According to PET-MAD-S 1.6 (machine-learned potential), Zn6SSeTe4 [Cm] has a ΔH_f of -0.56 eV/atom.
At the r²SCAN+D3(BJ) level, Hf3S4Te2 [P-3m1] shows a ΔH_f of -1.57 eV/atom.
According to TM, Ta2FeIr3 [Cmmm] (remark: doubtful: it includes the strain energy of another functional's geometry) has a ΔH_f of -0.53 eV/atom.
At the WC level, Ti5WRu4 [P4/mmm] (remark: doubtful: it includes the strain energy of another functional's geometry) shows a ΔH_f of -0.63 eV/atom.
According to HSE, CoInAlSe4 [I-4] has a ΔH_f of -0.84 eV/atom.
At the r²SCAN level, MoVS2Se2 [P-6m2] (remark: doubtful: it includes the strain energy of another functional's geometry) shows a ΔH_f of -0.89 eV/atom.
According to PET-MAD-S 1.6 (machine-learned potential), ordered InP0.5As0.5 [P3m1] has a ΔH_f of -0.04 eV/atom.
According to SG4, Au2Ag2Ga [C2/c] has a ΔH_f of -0.11 eV/atom.
According to GGA-PBEsol, Y5ScIr3Pd3 [Imm2] has a ΔH_f of -0.86 eV/atom.
According to r²SCAN-L, Ag5Cu3 [Amm2] (remark: doubtful: it includes the strain energy of another functional's geometry) has a ΔH_f of 0.07 eV/atom.
At the r²SCAN level, ordered Cs2AgAs0.5Sb0.5 [Amm2] shows a ΔH_f of -0.50 eV/atom.
According to HSE, Y4PtNi3 [I4/mmm] has a ΔH_f of -0.62 eV/atom.